SrGe4O9 (No. 150) by DFT-r2SCAN -> frequency of the highest phonon mode 927 cm⁻¹, ω_LO,max at Γ 920 cm⁻¹, arithmetic mean of the phonon frequencies 409 cm⁻¹, Debye characteristic temperature from the first moment of the phonon spectrum 784 K, largest frequency gap in the phonon band structure 45 cm⁻¹, zero-point energy 76.0 meV/atom
BaMn2P2 (barium manganese phosphide) (No. 139) by DFT-HSE06 -> high-frequency relative permittivity 9.82, optical refractive index 3.13, linear birefringence 0.196, below-gap reflectance 0.266, α_e 19.0 Å³ per formula unit
Cu2HgGeSe2S2 (No. 5) by DFT-r2SCAN -> mean onsite force constant of the copper atoms 60 N/m, mean onsite force constant of the mercury atoms 64 N/m, mean onsite force constant of the germanium atoms 200 N/m, mean onsite force constant of the selenium atoms 128 N/m, mean onsite force constant of the sulfur atoms 140 N/m
Hf2InC MAX phase by DFT-r2SCAN -> energy of the highest-frequency phonon mode 78 meV
Sn3BrF5 (No. 14) by DFT-HSE06 -> high-frequency relative permittivity 3.76, optical refractive index 1.94, linear birefringence 0.041, below-gap reflectance 0.102, α_e 20.1 Å³ per formula unit
Sr3B2S6 (No. 15) by DFT-r2SCAN (remark: without LO-TO splitting) -> highest optical phonon frequency at Γ 878 cm⁻¹
CdP2 (Pna21) by DFT-r2SCAN -> effective e_33 along the optimum direction 0.05 C/m², effective d_33 along the optimum direction 0.6 pC/N, max. piezo charge constant d (shear mode) 1.3 pC/N, hydrostatic d coefficient magnitude 0.6 pC/N, maximum longitudinal piezoelectric voltage coefficient g_33* 6.2 mV m/N, square of the maximum thickness-mode electromechanical coupling factor 0.0 %
KAuO2 (potassium gold oxide) (No. 47) by DFT-r2SCAN -> α_e 2.38, electron polaron binding energy E_p 89 meV, effective mass of the electron polaron 1.4 m_e, Fröhlich coupling constant α for holes 3.28, hole polaron binding energy 127 meV, m* (hole polaron) 3.5 m_e